Simulation summary

rhombohedral Ca2 Li2 Mg1 Sn2 Te6 (space group R3m, #160); r2SCAN+rVV10; density 4.72 g/cm³; energy above competing phases 38 meV/atom; cohesive energy 3.49 eV/atom
rhombohedral Fe2 Ru8 Si3 Sn2 Ti5(0001) slab (space group R-3m, #166); r2SCAN+rVV10; surface energy 2.43 J/m2
monoclinic Ca4 Hf1 O12 Ti3 (space group P21/c, #14); HSE06; density 4.87 g/cm³; energy above competing phases 17 meV/atom
tetragonal Be4 Mg1 O5 (space group I-4, #82); r2SCAN+rVV10; density 3.04 g/cm³; energy above competing phases 101 meV/atom; cohesive energy 6.07 eV/atom